Computed values

crystal & symmetry & system & functional & remark & result \\
\hline
Y4ScAu5 & P4/mmm & - & r2SCAN & - & volume 22 Å³ per atom \\
orthorhombic CuMoO$_4$ (copper(II) molybdate) & #63 & (110) facet, thickness t = 14.4 Å & r2SCAN+rVV10 & - & total magnetic moment per atom 0.3 Bohr magnetons per atom \\
hexagonal VNiGa & #187 & - & HSE06 & doubtful: it includes the strain energy of another functional's geometry & formation energy per atom -0.2 eV per atom \\
tetragonal LaMnSiN & #129 & - & r2SCAN & - & average DOS within approximately ±0.4 eV of the Fermi level 0.552 states/eV per atom; near-E$_F$ spin polarization -31.43 %; largest atomic spin magnetic moment 2.440 μB \\
hexagonal TaZn$_2$ & #194 & Hg on the Zn site (HgZn) (6-fold site), substituted fraction x = 1/24 & r2SCAN+SOC & - & average DOS within approximately ±0.4 eV of the Fermi level 0.543 states/eV per atom \\
orthorhombic ordered Cd$_{0.5}$Zn$_{0.5}$O & #33 & (010) facet, thickness t = 3.4 Å & HSE06 & - & surface formation energy 0.8 J/m2 \\
SrCuBi & P-6m2 & (11-20) surface, 18.2 Å film & PET-OMAD-S (machine-learned potential) & - & surface formation energy 0.7 J/m2 \\
monoclinic Sn$_3$GeSi$_{10}$ & #8 & neutral vacancy on the Si sublattice (VSi) (site 6 of 10), supercell size: 42 atoms & r2SCAN & - & avg. 1NN radial relaxation around the defect (+ outward, − inward) -0.268 angstrom; maximum atomic displacement in the host lattice 0.463 angstrom \\
monoclinic Ca$_3$HfZr$_2$N$_6$ & #12 & S on the N site (SN) (next to 3 Ca, 2 Hf and 1 Zr), substituted fraction x = 1/18 & r2SCAN & - & unit-cell parameter a 14.82 angstrom; unit-cell parameter b 3.328 angstrom; lattice parameter c 6.828 angstrom; mean dopant-site bond length (CN = 6) 2.554 angstrom; relative change in mean atomic volume 2.638 % \\
K5AuP2 & P63/mmc & Rb substituting for K (next to 7 K and 4 P), 1 in 30 & r2SCAN+D3(BJ) & - & calculated width of the largest electronic gap close to E$_F$ 0.904 eV; calculated energy separation between the highest filled and lowest empty states 0.904 eV \\
rhombohedral ordered Rb$_2$S$_{0.5}$Se$_{0.5}$ & #166 & neutral Se antisite on the S site (SeS), supercell size: 24 atoms & HSE06 & - & avg. 1NN radial relaxation around the defect (+ outward, − inward) 0.056 angstrom; maximum atomic displacement in the host lattice 0.059 angstrom \\
monoclinic ZrTaW$_2$C$_4$ & #11 & (010) facet, thickness t = 4.7 Å & PBEsol & - & average DOS within approximately ±0.2 eV of the Fermi level 0.520 states/eV per atom \\